Simulation summary

Calculations on La3Yb3Sb4 (No. 129) with DFT (r2SCAN) yield a ΔHf of -1.25 eV per atom.

With DFT (r2SCAN), we obtain for Rh2ZrIn (No. 225) a ΔHf of -0.83 eV per atom.

Calculations on Co2IrGa2 (No. 123) with DFT (LDA) yield a ΔHf of -0.26 eV per atom.

Calculations on MnCrF7 (No. 74) with r²SCAN+U yield a ΔHf of -2.69 eV per atom.

With r²SCANh, we obtain for CaMg2Zn3P4 (P-3m1) a ΔHf of -0.68 eV per atom.

With DFT (r2SCAN), we obtain for AgBa2O3 (No. 71) a ΔHf of -2.04 eV per atom.

Calculations on NaInBr2 (No. 63) with r²SCAN+rVV10 yield a ΔHf of -1.24 eV per atom.

With DFT (r2SCAN), we obtain for RbBa2Ta3O10 (No. 107) a ΔHf of -3.10 eV per atom.

With DFT (r2SCAN), we obtain for W2Ru5B3 (Cmc21) a ΔHf of -0.20 eV per atom.

With DFT (r2SCAN), we obtain for ZrFePo (No. 216) a ΔHf of -0.08 eV per atom.

With r²SCAN+U, we obtain for MnFeVO5 (No. 15) a ΔHf of -2.08 eV per atom.

With DFT (r2SCAN), we obtain for Na8ZrO6 (No. 148) a ΔHf of -1.89 eV per atom.

Calculations on K3CrI3Cl2 (No. 15) with r²SCAN+U+rVV10 yield a ΔHf of -1.47 eV per atom.

Calculations on Zn2Al2TaN5 (P21) with DFT (r2SCAN) yield a ΔHf of -1.06 eV per atom.

Calculations on ThZr2O6 (No. 15) with DFT (r2SCAN) yield a ΔHf of -3.84 eV per atom.

Calculations on Ta2O3Cl4 (No. 12) with r²SCAN+rVV10 yield a ΔHf of -2.32 eV per atom.

With DFT-PBE, we obtain for NiPtF6 (No. 163) a ΔHf of -1.49 eV per atom.

With DFT (r2SCAN), we obtain for NiMnTiO4 (No. 74) a ΔHf of -2.34 eV per atom.

With DFT-PBE, we obtain for Y2Ga3 (No. 71) a ΔHf of -0.60 eV per atom.

With DFT (r2SCAN), we obtain for Li3Ni3SnGe (No. 160) a ΔHf of -0.32 eV per atom.

Calculations on LiScGe2O6 (No. 148) with DFT (r2SCAN) yield a ΔHf of -2.35 eV per atom.

Calculations on W3NiB3 (Cmcm) with DFT (r2SCAN) yield a ΔHf of -0.44 eV per atom.

With DFT (r2SCAN), we obtain for OsBe4Si (F-43m) a ΔHf of -0.35 eV per atom.

Calculations on KYSe2 (No. 166) with r²SCAN+rVV10 yield a ΔHf of -2.06 eV per atom.